First-principles data

MgAg2 (I4/mmm); r2SCAN; ΔE_f: -0.14 eV atom⁻¹
CaHg2O2 (C2/m); r²SCAN+rVV10; ΔE_f: -1.55 eV atom⁻¹
ZnAl2SiP4 (Pmn21); r²SCAN+rVV10; ΔE_f: -0.55 eV atom⁻¹
ZrSeS2 (P21/m); r²SCAN+rVV10; ΔE_f: -1.39 eV atom⁻¹
CsCu2Se2 (Pmm2); r2SCAN; ΔE_f: -0.54 eV atom⁻¹
Ag2InS2I (Cmc21); r²SCAN+rVV10; ΔE_f: -0.45 eV atom⁻¹
Cs2InTe2Se2 (P-4m2); r²SCAN+rVV10; ΔE_f: -0.93 eV atom⁻¹
HfTa2Os2 (I4/mmm); r2SCAN; ΔE_f: -0.50 eV atom⁻¹